DFT-r2SCAN run on h-boron nitride, Be-for-B substitution adjacent to the N vacancy, at the measured lattice, charge 0, atom: Be with 2 N at 1.56 Å, part of the defect (remark: the vacancy's electrons may be shared out unevenly) finished: ground-state Bader charge of Be = 1.64 e
DFT-r2SCAN run on TiSi2 in Fddd, Be migration by the vacancy mechanism, on Si's site, paired with a vacancy of Si, axes a < b < c finished: Bader charge on Be at the saddle point = 0.83 e, μ(Be) at the transition state = 0 μB, relaxation volume at the saddle point = 0.3 Å³, minimum Be-Ti distance at the transition state = 2.48 Å, minimum Be-Si distance at the transition state = 2.50 Å
DFT-r2SCAN run on RuTi in Pm-3m, Be on Ti's site finished: net Bader charge of beryllium = 1.30 e, Be magnetic moment = 0 μB, defect relaxation volume = -6.2 Å³, shortest Be-Ru interatomic distance = 2.65 Å, shortest Be-Ti interatomic distance = 2.98 Å
DFT-r2SCAN run on 4H-carborundum, Be-for-Si substitution adjacent to an O-for-C substitution, 4H polytype, charge 0, on the C site with 4 Si at 1.88 to 1.90 Å and the Si site with 4 C at 1.88 to 1.89 Å, atom: Be with 3 C at 1.79 to 1.80 Å, part of the defect finished: ground-state Bader charge of Be = 1.64 e
DFT-r2SCAN run on cubic niobium(IV) carbide in Fm3̄m, No. 225, Be diffusing interstitially finished: net atomic charge of Be from Bader analysis, lowest-energy state = 1.57 e, m_Be, lowest-energy state = 0 μB, ground-state relaxation volume = 7.8 Å³, shortest Be–C interatomic distance in the most stable configuration = 1.83 Å, shortest Be–Nb interatomic distance in the most stable configuration = 2.22 Å
DFT-r2SCAN run on cubic nickel monoaluminide in Pm3̄m, No. 221, Be-for-Ni substitution finished: net Bader charge of beryllium = 0.15 e, Be magnetic moment = 0 μB, defect relaxation volume = -0.2 Å³, shortest Be-Al interatomic distance = 2.50 Å, shortest Be-Ni interatomic distance = 2.84 Å